{"compound": "cubic zinc telluride", "system": "silicon dopant on a tellurium site (Si_{Te}), charge state -2", "method": "r2SCAN", "distance from Si to Zn (the 4 nearest Zn) [Å]": 2.32, "stretching force constant between Si and Zn (the 4 nearest Zn) [eV/Å²]": 7.4}